{"formula": "In2GaAlO6", "sg": "R3", "case": "ε_biax = -1.6% in the (0001) plane", "xc": "PBE", "cell length a [Å]": 5.206, "c-axis lattice parameter [Å]": 14.13, "mass density [g/cc]": 6.345, "mean distance to the closest neighbouring atom [Å]": 1.981, "smallest first-neighbour distance of aluminum [Å]": 1.931, "distance from aluminum to the furthest atom in its first coordination sphere [Å]": 1.977}
{"formula": "hexagonal manganese monotelluride", "experiment": "a = 4.14 Å (hP4), density 6 g/cm³ (hexagonal, 298 K)", "xc": "PBE", "cell length a [Å]": 4.087, "c-axis lattice parameter [Å]": 6.405, "mass density [g/cc]": 6.542, "mean distance to the closest neighbouring atom [Å]": 2.852, "smallest first-neighbour distance of tellurium [Å]": 2.852, "distance from tellurium to the furthest atom in its first coordination sphere [Å]": 2.852}
{"formula": "SbTaS2Se2", "sg": "P-6m2", "case": "uniaxial strain ε = -0.5% along [11-20]", "xc": "PBE+D3(BJ)", "cell length a [Å]": 3.487, "c-axis lattice parameter [Å]": 12.43, "mass density [g/cc]": 6.678, "mean distance to the closest neighbouring atom [Å]": 2.627, "smallest first-neighbour distance of sulfur [Å]": 2.647, "distance from sulfur to the furthest atom in its first coordination sphere [Å]": 2.652}
{"formula": "In4PSb3", "sg": "Cm", "case": "ε_biax = +1.6% in the (010) plane", "xc": "PBEsol", "cell length a [Å]": 15.14, "unit-cell edge length b [Å]": 4.448, "c-axis lattice parameter [Å]": 7.916, "mass density [g/cc]": 5.412, "mean distance to the closest neighbouring atom [Å]": 2.707, "smallest first-neighbour distance of indium [Å]": 2.582}
{"formula": "In6Ga2Te3Se5", "sg": "Pm", "case": "ε_biax = -2% in the (001) plane", "xc": "r2SCAN+D3(BJ)", "cell length a [Å]": 6.912, "unit-cell edge length b [Å]": 3.979, "c-axis lattice parameter [Å]": 17.41, "mass density [g/cc]": 5.570, "mean distance to the closest neighbouring atom [Å]": 2.614, "smallest first-neighbour distance of gallium [Å]": 2.481}
{"formula": "Tl2VCS", "sg": "P-6m2", "case": "no spin", "xc": "LDA", "cell length a [Å]": 3.422, "c-axis lattice parameter [Å]": 9.236, "mass density [g/cc]": 8.933, "mean distance to the closest neighbouring atom [Å]": 2.422}
{"formula": "InGaAlN3", "sg": "Cc", "case": "ε_biax = +2.4% in the (100) plane", "xc": "PBEsol", "cell length a [Å]": 9.673, "unit-cell edge length b [Å]": 5.793, "c-axis lattice parameter [Å]": 5.399, "mass density [g/cc]": 5.566, "mean distance to the closest neighbouring atom [Å]": 1.959, "smallest first-neighbour distance of nitrogen [Å]": 1.899}
{"formula": "HfZr2WC4", "sg": "Cm", "case": "uniaxial strain ε = -0.5% along [001]", "xc": "PBEsol", "cell length a [Å]": 10.71, "unit-cell edge length b [Å]": 3.221, "c-axis lattice parameter [Å]": 5.545, "mass density [g/cc]": 10.45, "mean distance to the closest neighbouring atom [Å]": 2.235, "smallest first-neighbour distance of carbon [Å]": 2.203}
{"formula": "MoPtSe4", "sg": "P-6m2", "xc": "rVV10", "cell length a [Å]": 3.455, "c-axis lattice parameter [Å]": 12.81, "mass density [g/cc]": 7.611, "mean distance to the closest neighbouring atom [Å]": 2.590}
{"formula": "W3SO12", "sg": "P4mm", "case": "external pressure of 4 GPa", "xc": "PBEsol", "cell length a [Å]": 7.124, "c-axis lattice parameter [Å]": 4.019, "mass density [g/cc]": 6.315, "mean distance to the closest neighbouring atom [Å]": 1.710, "average of the 5 shortest interatomic distances from the S site [Å]": 1.622}
{"formula": "GeSi2N4", "sg": "Pm", "case": "uniaxial strain ε = -3% along [001]", "xc": "PBE", "cell length a [Å]": 7.829, "unit-cell edge length b [Å]": 3.006, "c-axis lattice parameter [Å]": 7.607, "mass density [g/cc]": 3.901, "mean distance to the closest neighbouring atom [Å]": 1.756, "smallest first-neighbour distance of silicon [Å]": 1.731}
{"formula": "Ru3Ir", "sg": "Imm2", "case": "ε_biax = +1.6% in the (100) plane", "xc": "PBEsol", "cell length a [Å]": 2.674, "unit-cell edge length b [Å]": 8.676, "c-axis lattice parameter [Å]": 4.753, "mass density [g/cc]": 14.92, "mean distance to the closest neighbouring atom [Å]": 2.668, "smallest first-neighbour distance of ruthenium [Å]": 2.666}
{"formula": "cubic Hf3N4", "sg": "I-43d", "case": "-2% biaxial strain in the (111) plane", "experiment": "unstrained Hf3N4 (Th3P4 type, I-43d): a = 6.701 Å; unstrained Hf3N4 (cubic (c-Hf3N4), I-43d): density 13.06 g/cm³", "xc": "PBE", "cell length a [Å]": 6.657, "mass density [g/cc]": 13.33, "mean distance to the closest neighbouring atom [Å]": 2.192, "smallest first-neighbour distance of nitrogen [Å]": 2.191, "distance from nitrogen to the furthest atom in its first coordination sphere [Å]": 2.589, "strain component in the direction normal to (111) [%]": 1.558}
{"formula": "ScInN2", "sg": "P3m1", "case": "ε_biax = -3% in the (0001) plane", "xc": "PBEsol", "cell length a [Å]": 3.430, "c-axis lattice parameter [Å]": 5.656, "mass density [g/cc]": 5.412, "mean distance to the closest neighbouring atom [Å]": 2.092, "smallest first-neighbour distance of nitrogen [Å]": 2.076, "distance from nitrogen to the furthest atom in its first coordination sphere [Å]": 2.165}
{"formula": "TaMo2Cu2Al6", "sg": "Cm", "case": "ε_biax = +1.6% in the (001) plane", "xc": "PBE", "cell length a [Å]": 9.561, "unit-cell edge length b [Å]": 3.765, "c-axis lattice parameter [Å]": 9.570, "mass density [g/cc]": 6.542, "mean distance to the closest neighbouring atom [Å]": 2.616, "smallest first-neighbour distance of molybdenum [Å]": 2.621}
{"formula": "BaNiSTe", "sg": "Pmm2", "xc": "PBEsol", "cell length a [Å]": 4.518, "unit-cell edge length b [Å]": 4.677, "c-axis lattice parameter [Å]": 9.341, "mass density [g/cc]": 5.984, "mean distance to the closest neighbouring atom [Å]": 2.609}
{"formula": "Sm9Co5Si8", "sg": "Immm", "xc": "PBE", "cell length a [Å]": 4.157, "unit-cell edge length b [Å]": 9.162, "c-axis lattice parameter [Å]": 22.89}
{"formula": "NiAs-type molybdenum mononitride", "experiment": "MoN (hexagonal): density 9.18 g/cm³ (theoretical (full) density)", "xc": "PBEsol", "cell length a [Å]": 2.897, "c-axis lattice parameter [Å]": 5.435, "mass density [g/cc]": 9.244, "mean distance to the closest neighbouring atom [Å]": 2.155, "smallest first-neighbour distance of nitrogen [Å]": 2.155, "distance from nitrogen to the furthest atom in its first coordination sphere [Å]": 2.155}
{"formula": "WTi3O8", "sg": "C2/m", "case": "ε_biax = +1% in the (001) plane", "xc": "r2SCAN", "cell length a [Å]": 9.412, "unit-cell edge length b [Å]": 6.007, "c-axis lattice parameter [Å]": 4.594, "mass density [g/cc]": 5.825, "mean distance to the closest neighbouring atom [Å]": 1.973, "smallest first-neighbour distance of tungsten [Å]": 1.961}
{"formula": "NaNiAs3O9", "sg": "P-6c2", "xc": "PBE+U", "cell length a [Å]": 6.864, "c-axis lattice parameter [Å]": 10.24}
{"formula": "GeSi3O8", "sg": "P3", "xc": "PBEsol", "cell length a [Å]": 5.067, "c-axis lattice parameter [Å]": 8.756, "mass density [g/cc]": 2.430, "mean distance to the closest neighbouring atom [Å]": 1.626, "smallest first-neighbour distance of oxygen [Å]": 1.608, "distance from oxygen to the furthest atom in its first coordination sphere [Å]": 1.740}
{"formula": "Er2Cr3Ge", "sg": "Ama2", "xc": "PBE", "cell length a [Å]": 8.761, "unit-cell edge length b [Å]": 9.168, "c-axis lattice parameter [Å]": 5.238}
{"formula": "FeCo2CSn", "sg": "P4/mmm", "xc": "PBE", "cell length a [Å]": 3.839, "c-axis lattice parameter [Å]": 3.894, "mass density [g/cc]": 8.806, "mean distance to the closest neighbouring atom [Å]": 2.084, "smallest first-neighbour distance of iron [Å]": 1.947, "distance from iron to the furthest atom in its first coordination sphere [Å]": 1.947}
{"formula": "Pd4Ni3", "sg": "R-3m", "case": "ε_biax = +3% in the (0001) plane", "xc": "PBEsol", "cell length a [Å]": 2.746, "c-axis lattice parameter [Å]": 43.32, "mass density [g/cc]": 10.60, "mean distance to the closest neighbouring atom [Å]": 2.520, "smallest first-neighbour distance of nickel [Å]": 2.404, "distance from nickel to the furthest atom in its first coordination sphere [Å]": 2.746}
{"formula": "perovskite magnesium metagermanate", "case": "ε_biax = +1% in the (001) plane", "experiment": "unstrained MgGeO3 (ilmenite, R-3): density 4.97 g/cm³", "xc": "PBEsol", "cell length a [Å]": 5.195, "unit-cell edge length b [Å]": 7.323, "c-axis lattice parameter [Å]": 4.930, "mass density [g/cc]": 5.133, "mean distance to the closest neighbouring atom [Å]": 1.935, "smallest first-neighbour distance of magnesium [Å]": 2.036}
{"formula": "MoCo3GeSi3", "sg": "R3", "case": "external pressure of 4 GPa", "xc": "PBEsol", "cell length a [Å]": 6.353, "c-axis lattice parameter [Å]": 8.091, "mass density [g/cc]": 7.568, "mean distance to the closest neighbouring atom [Å]": 2.314, "smallest first-neighbour distance of molybdenum [Å]": 2.418, "distance from molybdenum to the furthest atom in its first coordination sphere [Å]": 2.825}
{"formula": "ZrPtS2Te2", "case": "sheet", "xc": "PBE", "cell length a [Å]": 3.784, "unit-cell edge length b [Å]": 6.269, "mean distance to the closest neighbouring atom [Å]": 2.553, "z_max − z_min of the atomic positions [Å]": 3.465}
{"formula": "Ga3AlN4", "sg": "Pm", "case": "external pressure of 5 GPa", "xc": "PBEsol", "cell length a [Å]": 5.099, "unit-cell edge length b [Å]": 3.138, "c-axis lattice parameter [Å]": 5.432, "mass density [g/cc]": 5.582, "mean distance to the closest neighbouring atom [Å]": 1.903, "smallest first-neighbour distance of aluminum [Å]": 1.879}
{"formula": "BaAl2SnO6", "sg": "R32", "xc": "PBEsol", "cell length a [Å]": 5.353, "c-axis lattice parameter [Å]": 13.38, "mass density [g/cc]": 6.091, "mean distance to the closest neighbouring atom [Å]": 2.002, "smallest first-neighbour distance of oxygen [Å]": 1.853, "distance from oxygen to the furthest atom in its first coordination sphere [Å]": 2.064}
{"formula": "Ga2AlN3", "sg": "P3m1", "xc": "PBEsol", "cell length a [Å]": 3.158, "c-axis lattice parameter [Å]": 15.37, "mass density [g/cc]": 5.215, "mean distance to the closest neighbouring atom [Å]": 1.920}
{"formula": "Sc4GeAlC2", "sg": "P-6m2", "case": "-1.5% uniaxial strain along [0001]", "xc": "PBE", "cell length a [Å]": 3.311, "c-axis lattice parameter [Å]": 14.34, "mass density [g/cc]": 3.701, "mean distance to the closest neighbouring atom [Å]": 2.463, "smallest first-neighbour distance of scandium [Å]": 2.271, "distance from scandium to the furthest atom in its first coordination sphere [Å]": 2.272}
{"formula": "GeSiO4", "sg": "Cc", "case": "-0.8% biaxial strain in the (001) plane", "xc": "PBE", "cell length a [Å]": 5.091, "unit-cell edge length b [Å]": 8.801, "c-axis lattice parameter [Å]": 8.544, "mass density [g/cc]": 2.859, "mean distance to the closest neighbouring atom [Å]": 1.650, "smallest first-neighbour distance of silicon [Å]": 1.623}